Computed values

Task: estimate the ωB97M-V/SMD//B3LYP-D4 with no outer waters and a literature proton hydration energy result for the one-electron reduction of aqueous [TiF(OH)4]⁻ to [TiF(OH)4]²⁻ (remark: this method missed its lab check; the method's mean absolute error on like measurements is 0.49 V).
Answer: E⁰ vs. standard hydrogen electrode -1.39 V

Task: estimate the HSE06 ΔSCF on r²SCAN+rVV10 geometries result for a C atom (bonded to H and 3 F) of intact adsorbed CHF3 on pristine monoclinic HfO2(001) (coverage 0.95 × 10¹⁴ cm⁻²) (remark: its lab check passed, but had no case like this; the surface is metastable, as it has a lower form; a bond of the surface opens; less sure, as electrons probably drifted into a level that the hole pulls down).
Answer: C 1s BE (vs. E_vac of the adsorbate-free surface, one-point calibration to experiment) 299.40 eV